First-principles data

Q: What does a learned potential, on a structure that the potential relaxed and DFT didn't give for Ge4Ir4Sb2S7 in Cmc21?
A: The V_MLIP (MLIP-relaxed geometry, not DFT-relaxed) is 17.99 A^3/atom, the MLFF formation energy E_form of the MLFF-optimised structure without DFT re-optimisation is -0.553 eV/atom and the MLIP energy above competing phases (MLIP-relaxed structure, no DFT relaxation) is 16 meV/atom.

Task: estimate the a learned potential, on a structure that the potential relaxed and DFT didn't result for Pd4Zn2Si in P4/mmm, No. 123.
Answer: V_MLIP (MLIP-relaxed geometry, not DFT-relaxed) 14.37 A^3/atom, MLFF formation energy E_form of the MLFF-optimised structure without DFT re-optimisation -0.606 eV/atom and MLIP energy above competing phases (MLIP-relaxed structure, no DFT relaxation) 88 meV/atom